wurtzite AlN (space group P63mc), Be on Al's site next to a vacancy of N, net spin 1 μB at charge +1 and 0 μB at charge 0 / DFT (r2SCAN) (remark: such values missed their lab check) / reorganisation energy λ for q = +1, starting at the q = 0 equilibrium geometry: 1.03 eV / SHR in charge state +1, from the geometry of charge state 0: 25 / effective vibrational energy ħΩ of the charge +1 state along the +1/0 configuration coordinate: 36 meV / reorganisation energy λ for q = 0, starting at the q = +1 equilibrium geometry: 1.15 eV / SHR in charge state 0, from the geometry of charge state +1: 24 / effective vibrational energy ħΩ of the charge 0 state along the +1/0 configuration coordinate: 43 meV